First-principles data

According to r2SCAN-L, La1 Ru2 Sb2 (space group Cmme, no. 67) has a DOS within ~0.4 eV of EF of 0.647 states/eV per atom.
At the r2SCAN level, C2 Sc3 (space group P-3m1, no. 164) shows a DOS within ~0.4 eV of EF of 0.348 states/eV per atom.
At the PBEsol level, a neutral C vacancy in Ti4AuC2As (space group P-6m2) (32-atom cell) shows a DOS within ~0.4 eV of EF of 0.665 states/eV per atom.
At the MS0 level, a neutral Ru vacancy in RuRh3Al4 (space group Pmmm) (32-atom cell) shows a DOS within ~0.4 eV of EF of 0.231 states/eV per atom.
According to HSE06, a neutral vacant vanadium site (Va_V) in Fe1 Mo1 V2 (space group P4/mmm, no. 123) (periodic cell with 32 atoms) has a DOS within ~0.4 eV of EF of 0.390 states/eV per atom.
At the r2SCAN+rVV10 level, a neutral In-on-Co antisite in CoCuIn2 (space group P4/mmm) (32-atom cell) shows a DOS within ~0.4 eV of EF of 0.326 states/eV per atom, a spin polarisation of the electronic states near the Fermi level of 0.88 %, a total spin magnetic moment of the cell of 1.119 μB and a largest local spin magnetic moment μ_spin of 1.097 μB.
According to HSE06, a neutral vacant Cu site (VCu) in Ag2 Cu1 Sn1 (space group P4/mmm, no. 123) (periodic cell with 32 atoms) has a DOS within ~0.4 eV of EF of 0.260 states/eV per atom.
At the r2SCAN+SOC level, Au substituting for Pt (site 2 of 3) in Y2Pt4NiGa3 (space group C222) (1 in 12) shows a DOS within ~0.4 eV of EF of 0.527 states/eV per atom.